{"formula": "initially bare Rh(100), after adsorbing 13.9 H per nm²", "case": "1.15 nm² cell", "xc": "RPBE//r2SCAN+rVV10", "remark": "r2SCAN+rVV10 missed its lab check on level shifts; r2SCAN+rVV10's magnetism here may be an artefact", "work function [eV]": 5.53, "change in work function from the unmodified surface [eV]": 0.60}
{"formula": "amorphous In-Ga oxide (In:Ga = 2:1)", "case": "O atom (bonded to 3 In; 3.27 Å from the defect) at an O vacancy (charge 0; the missing O was bonded to 1 In and 2 Ga; nearest metals Ga at 1.7 Å, Ga at 2.0 Å, In at 2.4 Å, In at 2.9 Å and Ga at 3.7 Å)", "xc": "HSE06 on r2SCAN geometries", "remark": "such values missed their lab check; a learned potential made the glass; it may ionize in a larger cell", "quadrupole coupling C_Q of ¹⁷O [MHz]": 5.95}
{"formula": "c-BN:Cd (F-43m) with Cd_B on 1.56% of B sites, 1.3×10²¹ cm⁻³", "case": "periodically repeated neutral dopants, lattice constants fixed at the undoped r2SCAN values, no SOC", "xc": "LAK on r2SCAN geometries", "remark": "not checked against measurements; one dopant per cell can't show mixed charge states", "number of free carriers per dopant in the host's bands": 0.00}
{"formula": "cyclic surface species cyclo[C(CCH2)CHCHCHCH] on the mixed cobalt/silicon-terminated CoSi2(110) face", "xc": "rev-vdW-DF2", "zero-point energy change on adsorption [eV]": 0.03, "net Bader charge on the adsorbate [e]": -1.96, "work function change on adsorption (one adsorbate per 1.21 nm²) [eV]": -0.73, "highest harmonic wavenumber of the adsorbate [cm-1]": 3085}
{"formula": "the aqueous cleavage of the Si-O bond of Si(CH2SiH3)(OH)2-OSiH3 (a cluster model of a low-k film or a silane's monolayer) by HF2⁻", "case": "3 further explicit waters, etchant at 1 mol/L, associative path", "xc": "B3LYP-D4/C-PCM", "remark": "this method missed its lab check", "Gibbs energy rise at 25 °C (between the two points that set ωB97M-V's barrier) [kJ/mol]": 66.4}
{"formula": "amorphous Ga-Zn-O with Ga:Zn = 1:5", "case": "O atom (bonded to 1 Ga and 3 Zn; 4.00 Å from the defect) at interstitial H (charge -1; as H on metal; nearest metals Zn at 1.7 Å, Zn at 1.7 Å, Zn at 2.2 Å, Zn at 2.8 Å and Zn at 3.4 Å)", "xc": "LAK on r2SCAN geometries", "remark": "such values missed their lab check; a learned potential made the glass; usually not the lowest form at this charge", "quadrupole coupling C_Q of ¹⁷O [MHz]": 1.59}
{"formula": "amorphous In-Ga-O with In:Ga = 1:5", "case": "O atom (bonded to 3 Ga; 3.56 Å from the defect) at an O vacancy (charge +2; the missing O was bonded to 1 In and 2 Ga; nearest metals Ga at 2.1 Å, Ga at 2.3 Å, In at 2.4 Å, Ga at 3.1 Å and Ga at 3.2 Å)", "xc": "LAK on r2SCAN geometries", "remark": "such values missed their lab check; a learned potential made the glass; includes a lasting rearrangement of the glass", "quadrupole coupling C_Q of ¹⁷O [MHz]": 5.34}
{"formula": "amorphous SiO2 with a free OH density of 1.4 nm⁻²", "case": "etch step (*O)3Si(OH) + HF(g) + HF(g) → (*O)2SiF(OH) + *OH + HF(g) (HF breaking the Si-O back bond, with a second HF as the proton's relay), at the Si atom initially coordinated to four O atoms at 1.62, 1.63, 1.65 and 1.66 Å, breaking the 1.66 Å bond, 1.45 nm² supercell", "xc": "transition-state theory on HSE06-D3(BJ)//r2SCAN+rVV10", "remark": "r2SCAN+rVV10 missed its lab check on barriers; a higher saddle may lie on the way; one patch of a glass that a learned potential made; one site of one small amorphous model; the barrier may be largely the molecule's release from another site; the surface is metastable, as it has a lower form", "log10 of the rate constant of crossing the barrier in s⁻¹ (from the adsorbed state, 25 °C)": -3.9, "log10 of the rate constant of crossing the barrier in s⁻¹ (from the adsorbed state, 250 °C)": 3.4}